DFT results

We ran DFT-r2SCAN on Sc4Rh2Ir (R-3m) and found that its permittivity at 633 nm (ε1) is -5.8 and its permittivity at 633 nm (ε2) is 17. We ran DFT-r2SCAN on La3Pd4Si2 (C2/m, monoclinic) and found that its permittivity at 633 nm (ε1) is -5.5 and its permittivity at 633 nm (ε2) is 13. We ran DFT-r2SCAN on Ca5Hg3 (I4/mcm, tetragonal) and found that its permittivity at 633 nm (ε1) is -11 and its permittivity at 633 nm (ε2) is 10. We ran DFT-r2SCAN on LaMg2Ni3 (P6/mmm, hexagonal) and found that its permittivity at 633 nm (ε1) is 1.7 and its permittivity at 633 nm (ε2) is 16. When CaLaIn2 (P4/mmm) is calculated with DFT-r2SCAN, the permittivity at 633 nm (ε1) is -7.6 and the permittivity at 633 nm (ε2) is 24. We ran DFT-r2SCAN on Sc2TaRu5Si2 (P4/mbm, tetragonal) and found that its permittivity at 633 nm (ε1) is 20 and its permittivity at 633 nm (ε2) is 18. When VRuPt2 (P4/mmm, tetragonal) is calculated with DFT-r2SCAN, the permittivity at 633 nm (ε1) is 1.0 and the permittivity at 633 nm (ε2) is 48. We ran DFT-r2SCAN on AcTl3 (Pm-3m, cubic) and found that its permittivity at 633 nm (ε1) is -17 and its permittivity at 633 nm (ε2) is 16. When Y3Ru2Sn3 (C2/m, monoclinic) is calculated with DFT-r2SCAN, the permittivity at 633 nm (ε1) is 0.65 and the permittivity at 633 nm (ε2) is 20. When La2Ag3InAl4 (P-4m2, tetragonal) is calculated with DFT-r2SCAN, the permittivity at 633 nm (ε1) is -0.01 and the permittivity at 633 nm (ε2) is 21. When Ti2FePd (P4/mmm, tetragonal) is calculated with DFT-r2SCAN, the permittivity at 633 nm (ε1) is 0.18 and the permittivity at 633 nm (ε2) is 19. We ran DFT-r2SCAN on LaYW2C3 (Cm) and found that its permittivity at 633 nm (ε1) is -1.3 and its permittivity at 633 nm (ε2) is 14. We ran DFT-r2SCAN on Y8CuSe7 (Fm-3m, cubic) and found that its permittivity at 633 nm (ε1) is -2.8 and its permittivity at 633 nm (ε2) is 4.7. We ran DFT-r2SCAN on Ca5La (P4/mmm) and found that its permittivity at 633 nm (ε1) is -9.5 and its permittivity at 633 nm (ε2) is 6.6. When Cu3Au4Zn2 (C2/m) is calculated with DFT-r2SCAN, the permittivity at 633 nm (ε1) is -15 and the permittivity at 633 nm (ε2) is 4.2. When Sr3Zn9In2 (Immm, orthorhombic) is calculated with DFT-r2SCAN, the permittivity at 633 nm (ε1) is -12 and the permittivity at 633 nm (ε2) is 22.